- H-covered Si(001)-(2×1) with rebonded SB step edges, apart from the reacting sites, reaction AsH3(g) → AsH2* + H* (dissociative adsorption) at the two atoms of the upper terrace's last dimer (bare Si and bare Si), 4.73 nm² cell: r²SCAN+rVV10 (remark: not checked against measurements) adsorption energy before reaction (negative if bound) -0.64 eV, reaction energy from separated reactants to product -2.48 eV
- α-cristobalite SiO2(101) with 4.9 single silanols per nm², etch step (*O)3Si(OH) + HBr(g) → (*O)3SiBr + H2O(g) (HBr replacing OH), 1.63 nm² cell: r²SCAN+rVV10 (remark: not checked against measurements) adsorption energy before reaction (negative if bound) -0.40 eV, net reaction energy including product desorption, relative to the separated reactants 0.37 eV, best-site net reaction energy including product desorption, relative to the separated reactants 0.26 eV, E(adsorbed products) − E(separated reactants) -0.24 eV, energy of the desorbed gaseous product relative to its adsorbed state 0.61 eV